DFT results

r2SCAN+rVV10 gives WMo2Te4Se2 in P3m1 a mh (∥ ab) of 0.55 m_0.
HSE06 gives Ba3Ga2Sn4 in C2/m, No. 12 a computed band gap including spin-orbit coupling of 0.00 eV.
r2SCAN+rVV10 gives Rb2NaIrCl6 in P-3m1 an atomisation energy per atom including spin-orbit effects of 3.43 eV per atom.
r2SCAN+rVV10 gives Fr2Rb2CuO2 in C2/m, No. 12 a computed bandgap energy of 0.00 eV.
r2SCAN predicts that Ag9GaS6 in P1 has a me* at 8° from [110] of 0.11 m_0, a me* at 21° from [1−10] of 0.13 m_0 and a conduction-band effective mass at 13° from the c axis of 0.17 m_0.
r2SCAN predicts that Sr2Pd3Si5 in Ibam (remark: metallic, and in good metals electrons carry most of the heat) has a bulk/shear modulus ratio of 2.04, a speed of longitudinal sound waves of 5.42 km s⁻¹, a sound velocity vT (shear mode) of 2.95 km s⁻¹, an average sound velocity of 3.29 km s⁻¹, a θ_Debye of 372 K and an amorphous limit of the lattice thermal conductivity of 0.91 W/(m K).
r2SCAN predicts that TaRuIrZn in F-43m, No. 216 has an interband ε2 at 0.5 eV of 16, an interband ε2 at 0.75 eV of 17, an interband ε2 at 1 eV of 20, an interband ε2 at 1.25 eV of 24, an interband ε2 at 1.5 eV of 27 and an interband ε2 at 2 eV of 27.
r2SCAN predicts that WPt9Zn2 in P4/mmm, No. 123 has an average volume per atom of 14.9 Å^3/atom.
r2SCAN+rVV10 gives Na2CaUTe4 in P2/m, No. 10 a spin polarization of the current of 100 %.
r2SCAN gives HfVCo in Amm2, No. 38 a net magnetic moment μ of 0.00 μ_B/atom.
r2SCAN+U shifted to the HSE06 gap predicts that NaInUCl6 in P-31c, No. 163 has an absorption threshold for vertical transitions at α = 1 μm⁻¹ of 2.89 eV, a computed absorption onset relative to the band gap of 0.15 eV, an absorption threshold for vertical transitions at α = 10 μm⁻¹ of 5.27 eV, a direct absorption coefficient at 589 nm of 0.00 per μm and an ideal PCE at 0.5 μm absorber thickness (direct transitions only) of 5.0 %.
r2SCAN gives Li3Pt2In3 in R3m an interband ε2 at 3 eV of 7.6 and an interband ε2 at 5 eV of 5.0.